Computed values

formula & space group & case & theory & remark & result \\
\hline
Ag₄Pt & R-3m & - & DFT (PBEsol) & - & lowest ω_opt(Γ) (< 0 if imaginary) 40.47 cm-1 \\
Cs₂O₄U & I4/mmm & (001)-plane biaxial strain: +2.25% & DFT (r2SCAN) & - & lowest ω_opt(Γ) (< 0 if imaginary) 65.07 cm-1; mean clamped-ion dielectric constant 3.765; direction-averaged n(0) 1.940; double refraction (ne − no) -0.229 \\
ordered SnTe₀.₂₅S₁.₇₅ & P3m1 & (0001)-plane biaxial strain: +1.5% & r2SCAN+D3(BJ) & - & lowest ω_opt(Γ) (< 0 if imaginary) 69.08 cm-1 \\
CuLu₃O₆ & P-1 & - & MACE-MPA-0 (machine-learned potential) & - & lowest ω_opt(Γ) (< 0 if imaginary) 80.83 cm-1 \\
CoNi₃Si₅V₃ & R3m & - & MACE-MPA-0 (machine-learned potential) & - & lowest ω_opt(Γ) (< 0 if imaginary) 63.34 cm-1 \\
ordered Al₀.₅Ga₁.₅Te₃ & R-3 & - & MACE-MPA-0 (machine-learned potential) & - & lowest ω_opt(Γ) (< 0 if imaginary) 38.16 cm-1 \\
PuRh₃ & Pm-3m & (111)-plane biaxial strain: +3.6% & DFT (PBEsol) & - & lowest ω_opt(Γ) (< 0 if imaginary) 59.27 cm-1 \\
GeHfO₄ & I-4m2 & - & AM05 & - & lowest ω_opt(Γ) (< 0 if imaginary) 145.9 cm-1 \\
Y4Ag2InGa & R-3m & - & PET-OMat-S (machine-learned potential) & - & lowest ω_opt(Γ) (< 0 if imaginary) 45.75 cm-1 \\
Ca₂MnS₃ & P-3m1 & - & DFT (r2SCAN) & not the ground state & lowest ω_opt(Γ) (< 0 if imaginary) 94.44 cm-1 \\
Ni₂RuSc₄Zn & R-3m & - & DFT (PBEsol) & - & lowest ω_opt(Γ) (< 0 if imaginary) 92.92 cm-1 \\
Cd2Zn3STe4 & R3m & - & MACE-MPA-0 (machine-learned potential) & - & lowest ω_opt(Γ) (< 0 if imaginary) 22.26 cm-1 \\
LaGa2 & P6/mmm & - & PET-OMat-S (machine-learned potential) & - & lowest ω_opt(Γ) (< 0 if imaginary) 49.22 cm-1 \\
AgBa₂O₄Y & P4/mmm & - & DFT (PBEsol) & - & lowest ω_opt(Γ) (< 0 if imaginary) -44.76 cm-1; mean clamped-ion dielectric constant 4.507; direction-averaged n(0) 2.123; double refraction (ne − no) 0.072 \\
CoCu3Al & I4mm & - & DFT (PBEsol) & - & lowest ω_opt(Γ) (< 0 if imaginary) 149.9 cm-1 \\
Mn6C2O & P42/mnm & - & DFT (PBEsol) & - & lowest ω_opt(Γ) (< 0 if imaginary) -69.42 cm-1 \\
Cd₄SSeTe₂ & Cmmm & - & PET-OMAD-S (machine-learned potential) & - & lowest ω_opt(Γ) (< 0 if imaginary) -51.13 cm-1 \\
CoHf₂Si₄Ta & Pmm2 & - & MACE-MPA-0 (machine-learned potential) & - & lowest ω_opt(Γ) (< 0 if imaginary) 45.29 cm-1 \\
AgHfTi & I4mm & - & DFT (r2SCAN) & - & lowest ω_opt(Γ) (< 0 if imaginary) 109.4 cm-1 \\
CoMnNbSi₂ & I-4m2 & - & DFT (LDA) & not the ground state; doubtful & lowest ω_opt(Γ) (< 0 if imaginary) 141.9 cm-1 \\
GaPdRhTi & F-43m & - & PET-OMat-S (machine-learned potential) & - & lowest ω_opt(Γ) (< 0 if imaginary) 81.47 cm-1 \\
Ag₂Bi₂CsRb₃ & Pm & - & DFT (r2SCAN) & - & lowest ω_opt(Γ) (< 0 if imaginary) 33.02 cm-1 \\
Nb8Ni3Au & C2/m & - & MACE-MPA-0 (machine-learned potential) & - & lowest ω_opt(Γ) (< 0 if imaginary) 65.01 cm-1 \\
CaMoSe₄ & I4₁/a & - & PET-MAD-S 1.6 (machine-learned potential) & - & lowest ω_opt(Γ) (< 0 if imaginary) 35.84 cm-1 \\
Ca₃CuN₂O & P4/mmm & - & HSE12s & - & lowest ω_opt(Γ) (< 0 if imaginary) 137.0 cm-1 \\
C₂Ge₅Si₆Sn & R3m & - & PET-OMAD-S (machine-learned potential) & - & lowest ω_opt(Γ) (< 0 if imaginary) 41.71 cm-1 \\
WZ AsIn & - & - & PET-OMat-S+D3(BJ) (machine-learned potential) & - & lowest ω_opt(Γ) (< 0 if imaginary) 37.37 cm-1 \\
AlPRu₃Y & P-6m2 & - & PET-OMat-S (machine-learned potential) & - & lowest ω_opt(Γ) (< 0 if imaginary) 56.54 cm-1 \\
AgCuNi₁₂Pd₂ & Cmmm & - & SevenNet-0 (machine-learned potential) & - & lowest ω_opt(Γ) (< 0 if imaginary) 37.12 cm-1 \\
C₂Nb₃ & Cmcm & - & SevenNet-l3i5 (machine-learned potential) & - & lowest ω_opt(Γ) (< 0 if imaginary) -191.5 cm-1 \\
Al₂Cu₃RhTi₂ & P3m1 & - & PET-OMat-S (machine-learned potential) & - & lowest ω_opt(Γ) (< 0 if imaginary) 90.05 cm-1 \\
CrSe₂ & - & 2D sheet & DFT (LDA) & not the ground state & lowest ω_opt(Γ) (< 0 if imaginary) 146.6 cm-1 \\